DFT results

- Sc2WRh9 (P4/mmm), Mo substituting for W, 1 in 4: DFT-PBEsol density of states within about 0.4 eV of the Fermi level 0.877 states/eV per atom
- Ni8In (I4/mmm): PBEsol+DMFT largest lasting moment of a d shell in the paramagnet 0.274 μB, largest instantaneous moment of a d shell 1.029 μB, mass enhancement of the quasiparticles 2.148
- ordered PtSe1.2Te0.8 (P-3m1), gallium substitutional on platinum (Ga_Pt) (next to 3 Se and 3 Te), 1 in 20: HSE06+D3(BJ) (remark: doubtful: it includes the strain energy of another functional's geometry) substitution energy -0.19 eV
- (10-11)-oriented Be2Zr surface (P6/mmm), 9.2 Å film: HISS density of states within about 0.2 eV of the Fermi level 0.443 states/eV per atom
- YHBr2 (R3m), neutral hydrogen monovacancy (V_H), 28-atom cell: HSE06+D3(BJ) calculated widest gap near the Fermi level 2.597 eV, calculated gap between filled and empty levels 1.446 eV, net spin moment of the cell 1 μB, largest spin moment on one atom 0.077 μB
- (100)-oriented La2Pd2Cu surface (Immm), 6.8 Å film: DFT-r2SCAN work function 2.95 eV
- (110)-oriented chalcopyrite CuBSe2 surface, 5.6 Å film: DFT (LDA) electron affinity 4.56 eV
- CdIn4Sb4Se (Cm): DFT-PBEsol calculated gap between filled and empty levels 0.000 eV
- SnSb2Te4 (R-3m), Sc substituting for Sb, 1 in 8: DFT-HSE06 (remark: doubtful: it includes the strain energy of another functional's geometry) substitution energy -3.32 eV
- La8PtPd5 (I-4): v2-sregTM density of states within about 0.4 eV of the Fermi level 1.009 states/eV per atom
- TaVW4Mo2 (P-4m2), neutral antisite tantalum on the vanadium sublattice (Ta_V), 32-atom cell, from the pure elements: DFT-HSE06 (remark: doubtful: it includes the strain energy of another functional's geometry) formation energy -0.11 eV
- (111)-oriented ZrCd3 surface (Pm-3m), 10.0 Å film: TM work function 3.97 eV
- CrPd6In (P4/mmm), neutral Pd-on-In antisite, 32-atom cell: DFT (LDA) density of states within about 0.4 eV of the Fermi level 1.041 states/eV per atom, net spin moment of the cell 0.000 μB, largest spin moment on one atom 2.943 μB
- (001)-oriented WMo2Si6 surface (Fmmm), 20.3 Å film: r²SCAN+SOC work function 4.06 eV
- (100)-oriented Sc2MoGa5 surface (I4mm), 9.2 Å film: PET-OMAD-S (machine-learned potential) surface energy 1.42 J/m²
- (110)-oriented MgRuIrGe surface (F-43m), 6.4 Å film: DFT-r2SCAN surface energy 1.77 J/m²